Simulation summary

Crystal & System & Method & Remark & Result \\
\hline
C interstitial near the Al₂O₃/4H-SiC(0001) interface & 4.4 Å into amorphous Al₂O₃ from interface 2 (C face, (000-1), of 4H-SiC), bonded to 1 Al + 2 O at charge +2 and to 3 Al + 1 O at charge -2 & r²SCAN & one site in one model; includes a wider rearrangement of the stack; not converged with the cell's size; the same calculation in HSE06 missed its lab check & effective correlation energy U (charge +1) -0.70 eV; effective correlation energy U (charge 0) 0.61 eV \\
amorphous In-Ga oxide (In:Ga = 3:1) & Ga atom (with a share of the trapped electrons; neighbours O at 1.88, 1.90 and 1.95 Å; nearest metal In at 2.61 Å; 2.33 Å from the defect) at interstitial H (charge -1; as a hydroxyl; nearest metals Ga at 2.3 Å, In at 2.4 Å, Ga at 2.6 Å, In at 2.6 Å and In at 3.4 Å) & r²SCAN & not checked against measurements; a learned potential made the glass; it may ionize in a larger cell; metals trap two of the electrons, and in HSE06 such forms are almost never as stable as charge +1; without the cell's charged background, about 0.2 eV higher per unit of positive charge; with the core hole its sign may differ & initial-state Ga 1s binding-energy shift (relative to its element's mean in the defect-free film) 0.08 eV; initial-state Ga 1s binding-energy shift (relative to the same atom without the defect) 0.37 eV \\